Simulation summary

At the r²SCAN+rVV10 level, polar Pca2₁ HfO$_2$ containing La on 6.25% of cation sites together with compensating O-site vacancies on 1.56% of O sites (uniform cation-plane-crossing switching path through Pbcm (oxygen crosses), (111) film, ε$_{biax}$ = +3%, one quasirandom Hf$_{30}$La$_2$O$_{63}$ cell) shows a V$_{TS}$ per cation of 34.34 Å3 and a calculated E$_{gap}$ (at the transition state) of 4.1 eV.
According to r²SCAN+rVV10, P-doped layered hexagonal Al$_{0.67}$Sc$_{0.33}$N, held flat, with P on 2.08% of anion sites (stress-free, Al$_{32}$Sc$_{16}$PN$_{47}$ SQS supercell, one configuration) has a cell volume divided by the number of cation sites of 22.18 Å3 and a c/a axial ratio of 1.262.
According to r²SCAN+rVV10, wurtzite GaN with Zn on 16.7% of the cation sites and Hf on 16.7% of the cation sites ((0001) film at +2% biaxial strain, one quasi-random Ga32Zn8Hf8N48 cell, lowest unconstrained path found for polarization reversal in 48 formula units) has a V$_{TS}$ per cation of 24.80 Å3, a (c/a)_TS of 1.560 and a calculated E$_{gap}$ (at the transition state) of 1.6 eV.
At the r²SCAN+rVV10 level, polar orthorhombic (Pca21) Hf0.5Zr0.5O2 with Be on 3.12% of the cation sites and compensating vacancies on 1.56% of the O sites ((001) film at +2% biaxial strain, one quasi-random Zr16Hf15BeO63 cell, lowest unconstrained path found for polarization reversal in 32 formula units) shows a V$_{TS}$ per cation of 34.65 Å3 and a calculated E$_{gap}$ (at the transition state) of 4.3 eV.
According to r²SCAN+rVV10, zincblende Al$_{0.75}$Sc$_{0.25}$N with 2.08% of the cations replaced by Hf and 2.08% of the anions by C (stress-free, Al$_{35}$Sc$_{12}$HfCN$_{47}$ SQS supercell, one configuration) has a cell volume divided by the number of cation sites of 22.88 Å3.
At the r²SCAN+rVV10 level, polar orthorhombic ZrO$_2$ (space group Pca2₁) ((101)-oriented film at -3% biaxial strain, lowest unconstrained polarization-switching path found for 32 formula units) shows a V$_{TS}$ per cation of 33.86 Å3 and a calculated E$_{gap}$ (at the transition state) of 4.6 eV.
At the r²SCAN+rVV10 level, polar orthorhombic (Pca21) Hf0.5Zr0.5O2 with Y on 12.5% of the cation sites and F on 6.25% of the anion sites (stress-free, one quasi-random Hf14Zr14Y4O60F4 cell) shows a cell volume divided by the number of cation sites of 34.34 Å3 and a mean displacement of the anions along the polar axis from the cubic fluorite positions of 0.276 angstrom.
At the r²SCAN+rVV10 level, zinc blende AlN co-doped with 8.33% Li and 16.7% Ti on the cation sites (stress-free, Al$_{36}$Ti$_8$Li$_4$N$_{48}$ SQS supercell, one configuration) shows a cell volume divided by the number of cation sites of 21.56 Å3.
At the r²SCAN+rVV10 level, Mg-Nb co-doped Pbcn HfO$_2$ (3.12 cat.% Mg, 6.25 cat.% Nb) (stress-free, Hf$_{29}$Nb$_2$MgO$_{64}$ SQS supercell, one configuration) shows a cell volume divided by the number of cation sites of 36.18 Å3.
According to r²SCAN+rVV10, zinc- and zirconium-codoped wurtzite GaN, with 16.7% and 16.7% of cation sites occupied, respectively ((0001) epitaxial film, +2% biaxial strain, alloy modeled by one Ga$_{32}$Zn$_8$Zr$_8$N$_{48}$ SQS, polarization reversal of 48 formula units along the lowest path found without constraints) has a V$_{TS}$ per cation of 24.80 Å3, a (c/a)_TS of 1.548 and a calculated E$_{gap}$ (at the transition state) of 1.6 eV.
At the r²SCAN+rVV10 level, layered hexagonal phase of AlN containing lithium at 8.33% and phosphorus at 8.33% of the cation sites, constrained to stay flat (stress-free, Al$_{40}$Li$_4$P$_4$N$_{48}$ SQS supercell, one configuration) shows a cell volume divided by the number of cation sites of 19.21 Å3 and a c/a axial ratio of 1.251.
At the r²SCAN+rVV10 level, wurtzite-type Zn$_{0.67}$Mg$_{0.33}$O containing Zr at 4.17% of cation sites and charge-balancing cation vacancies at 4.17% of cation sites (fully relaxed, one Zn$_{28}$Mg$_{16}$Zr$_2$O$_{48}$ SQS, lowest unconstrained polarization switching pathway found for 48 f.u.) shows a V$_{TS}$ per cation of 22.87 Å3, a (c/a)_TS of 1.350 and a calculated E$_{gap}$ (at the transition state) of 2.3 eV.